{"formula": "F:MgZnO₂ (Pmc2₁) at [F] = 6.6×10²⁰ cm⁻³, i.e. 1.56% of the O sites", "case": "ordered alloy, periodic array of neutral dopants, site beside 2 Mg and 2 Zn, at the undoped r2SCAN lattice, site symmetry m, no spin-orbit coupling", "xc": "r2SCAN", "remark": "not checked against measurements; another form is close in energy, and other methods may prefer it", "impurity scattering potential for electrons (rms matrix element times cell volume) at q = 0.56 Å⁻¹ and 0.78 eV from the conduction band edge [eV Å³]": 96}
{"formula": "F-43m phase of ZnTe with I-for-Te substitution at 6.25% of the Te positions (doping level 1.1×10²¹ cm⁻³)", "case": "periodically repeated neutral impurity, at the pure host's r2SCAN+rVV10 lattice constants, SOC not included", "xc": "r2SCAN", "remark": "not checked against measurements", "impurity scattering potential for electrons (rms matrix element times cell volume) at q = 1.03 Å⁻¹ and 0.39 eV from the conduction band edge [eV Å³]": 27}
{"formula": "arsenic-doped Si₃Ge (P-4m2) containing 1.9×10²⁰ cm⁻³ of substitutional As_Si (0.521% of that sublattice)", "case": "ordered alloy, charge-neutral dopants repeated periodically, Si_2Ge_2-coordinated site, cell at the pristine-host r2SCAN lattice, site symmetry mm2 (C2v), spin-orbit omitted", "xc": "LAK on r²SCAN geometries", "remark": "not checked against measurements; another form is close in energy, and other methods may prefer it", "impurity scattering potential for electrons (rms matrix element times cell volume) at q = 0.40 Å⁻¹ and 0.20 eV from the conduction band edge [eV Å³]": 57}
{"formula": "heavily vanadium-doped ZnO (P63mc, 2.78% of the zinc replaced, 1.2×10²¹ dopant atoms/cm³)", "case": "periodic charge-neutral doping, pristine r2SCAN lattice constants, SOC not included", "xc": "r2SCAN", "remark": "not checked against measurements", "impurity scattering potential for electrons (rms matrix element times cell volume) at q = 0.60 Å⁻¹ and 1.05 eV from the conduction band edge [eV Å³]": 24}
{"formula": "InAs (F-43m) with B replacing 1.56% of the In atoms (2.8×10²⁰ cm⁻³)", "case": "periodically repeated neutral impurity, at the pure host's r2SCAN+rVV10 lattice constants, SOC not included", "xc": "LAK on r²SCAN geometries", "remark": "not checked against measurements", "impurity scattering potential for electrons (rms matrix element times cell volume) at q = 0.45 Å⁻¹ and 1.25 eV from the conduction band edge [eV Å³]": 230}
{"formula": "anatase TiO2 (I41/amd) with F on 3.12% of the O sites (1.8×10²¹ cm⁻³)", "case": "periodic array of neutral dopants, at the undoped r2SCAN lattice, no spin-orbit coupling", "xc": "HSE06 on r²SCAN geometries", "remark": "not checked against measurements", "impurity scattering potential for electrons (rms matrix element times cell volume) at q = 0.66 Å⁻¹ and 0.12 eV from the conduction band edge [eV Å³]": 3}
{"formula": "ZnTe (F-43m) with Al replacing 1.56% of the Zn atoms (2.8×10²⁰ cm⁻³)", "case": "periodically repeated neutral impurity, at the pure host's r2SCAN+rVV10 lattice constants, SOC not included", "xc": "LAK on r²SCAN geometries", "remark": "not checked against measurements", "impurity scattering potential for electrons (rms matrix element times cell volume) at q = 0.90 Å⁻¹ and 0.42 eV from the conduction band edge [eV Å³]": 140}
{"formula": "chlorine-doped cubic-phase SrTiO₃ (Pm-3m) (Cl on 1.23% of O sites, 6.2×10²⁰ Cl atoms per cm³)", "case": "periodic charge-neutral doping, pristine r2SCAN lattice constants, SOC not included", "xc": "TASK on r²SCAN geometries", "remark": "not checked against measurements; forms that distort the whole host were lower", "impurity scattering potential for electrons (rms matrix element times cell volume) at q = 0.54 Å⁻¹ and 0.04 eV from the conduction band edge [eV Å³]": 15}
{"formula": "rutile GeO₂ (P42/mnm) containing 7.5×10²⁰ cm⁻³ substitutional Nb on Ge sites (2.08% site fraction)", "case": "periodic charge-neutral doping, pristine r2SCAN lattice constants, SOC not included", "xc": "r2SCAN", "remark": "not checked against measurements", "impurity scattering potential for electrons (rms matrix element times cell volume) at q = 0.62 Å⁻¹ and 1.07 eV from the conduction band edge [eV Å³]": 14}